Computed values

Within r2SCAN, Nb2Ni9Ag in P4/mmm is found to have an average Nb Bader charge of 1.27 e, an average Ni Bader charge of -0.26 e and an average Ag Bader charge of -0.17 e.
Within r2SCAN, CaRhGa3 in I4mm is found to have an average Ca Bader charge of 1.42 e, an average Rh Bader charge of -1.16 e and an average Ga Bader charge of -0.08 e.
LaY3In4 in Pmma was studied in r2SCAN, where its average La Bader charge equals 1.09 e, its average Y Bader charge equals 1.40 e and its average In Bader charge equals -1.32 e.
SnGe2Se2S in Cmc21 was studied in r2SCAN+rVV10, where its average Sn Bader charge equals 0.92 e, its average Ge Bader charge equals 0.76 e, its average Se Bader charge equals -0.74 e and its average S Bader charge equals -0.95 e.
NaNb3O8 in Pmmn was studied in r2SCAN, where its average Na Bader charge equals 0.91 e, its average Nb Bader charge equals 2.83 e and its average O Bader charge equals -1.17 e.
Li3CmBi2 in P-3m1 was studied in r2SCAN, where its average Li Bader charge equals 0.86 e, its Bader partial charge averaged over Cm sites equals 1.45 e and its average Bi Bader charge equals -2.02 e.
KAuPSe2S in C2/m was studied in r2SCAN+rVV10, where its average K Bader charge equals 0.85 e, its average Au Bader charge equals -0.03 e, its average P Bader charge equals 0.83 e, its average Se Bader charge equals -0.35 e and its average S Bader charge equals -0.94 e.
Within r2SCAN, Sr12Ag5In in Immm is found to have an average Sr Bader charge of 0.97 e, an average Ag Bader charge of -1.76 e and an average In Bader charge of -2.82 e.
Within r2SCAN+U, CuPtCrO6 in C2/c is found to have an average Cu Bader charge of 1.35 e, an average Pt Bader charge of 1.83 e, an average Cr Bader charge of 2.09 e and an average O Bader charge of -0.88 e.
Mn2Fe5 in P-1 was studied in r2SCAN, where its average Mn Bader charge equals 0.29 e and its average Fe Bader charge equals -0.12 e.
RaTeSe2 in Pm was studied in r2SCAN+rVV10, where its average Ra Bader charge equals 1.52 e, its average Te Bader charge equals 0.22 e and its average Se Bader charge equals -0.87 e.
Within r2SCAN, Ba3Pd8Au in R3m is found to have an average Ba Bader charge of 1.21 e, an average Pd Bader charge of -0.41 e and an average Au Bader charge of -0.38 e.
C14H12Cl6Si2 in P-1 was studied in r2SCAN+rVV10, where its average Si Bader charge equals 2.93 e, its average C Bader charge equals -0.13 e, its average H Bader charge equals 0.05 e and its average Cl Bader charge equals -0.77 e.
BaPt2In5 in Immm was studied in r2SCAN, where its average Ba Bader charge equals 1.30 e, its average Pt Bader charge equals -1.38 e and its average In Bader charge equals 0.29 e.
BaYZn4 in P6/mmm was studied in r2SCAN, where its average Ba Bader charge equals 1.23 e, its average Y Bader charge equals 1.58 e and its average Zn Bader charge equals -0.70 e.
Within r2SCAN, Ba3La2Ti2Nb2O15 in P-3m1 is found to have an average Ba Bader charge of 1.60 e, an average La Bader charge of 2.20 e, an average Ti Bader charge of 2.34 e, an average Nb Bader charge of 2.79 e and an average O Bader charge of -1.30 e.